First-principles data

1. Ca2FeO3 (space group Immm, no. 71): BEEF-vdW (remark: not the ground state) largest local magnetic moment (spin contribution) 3.526 Bohr magnetons
2. Gd2CN2O2 (space group P-3m1, no. 164): MS0 largest local magnetic moment (spin contribution) 6.825 Bohr magnetons
3. BaCo2F6 (space group P-31m, no. 162), uniaxial strain ∥ [11-20]: +0.8%: DFT-PBEsol largest local magnetic moment (spin contribution) 2.627 Bohr magnetons, E_strained − E_unstrained 0.100 meV per atom, σ (uniaxial, tension positive) 0.266 GPa
4. Ba2CrSbO6 (space group Fm-3m, no. 225): DFT-HSE06 largest local magnetic moment (spin contribution) 2.621 Bohr magnetons
5. ZrRuNiMg (space group F-43m, no. 216), lattice parameters set to ZrRuNiIn values: WC (remark: doubtful) largest local magnetic moment (spin contribution) 0.000 Bohr magnetons
6. Cs2MoCl5 (space group P4/mmm, no. 123): vdW-DF2 (remark: not the ground state) largest local magnetic moment (spin contribution) 2.437 Bohr magnetons
7. TaV2MoO6 (space group R3), at 2.5 GPa: DFT-HSE06 (remark: doubtful) largest local magnetic moment (spin contribution) 2.501 Bohr magnetons
8. MgVI4 (space group R-3m, no. 166), +3.6% [11-20] uniaxial strain, lateral dimensions fixed: optB88-vdW+U largest local magnetic moment (spin contribution) 2.739 Bohr magnetons